When NbW2MoS8 (P3m1) (+2.4% uniaxial strain along [1-100], other dimensions held) is calculated with rev-vdW-DF2, the calculated band gap is 0.00 eV. When Ti4CdAg (Pmmn) is calculated with DFT-PBEsol, the density is 6.671 g/cm³, the mean distance to the nearest neighbour is 2.792 Å, the lattice constant a is 2.848 Å, the lattice constant b is 12.69 Å, the lattice constant c is 5.670 Å and the mean distance from the Ag site to its 12 nearest neighbours is 2.940 Å. When MnPd2Ag (P4/mmm) (at 16 GPa) is calculated with PBEsol+SOC, the density of states within about 0.2 eV of the Fermi level is 0.311 states/eV per atom, the largest spin moment on one atom is 3.792 μB and the largest orbital moment on one atom, in size is 0.010 μB. When Cd3ZnS4 (C2/m) is calculated with vdW-DF, the calculated smallest direct gap is 0.358 eV.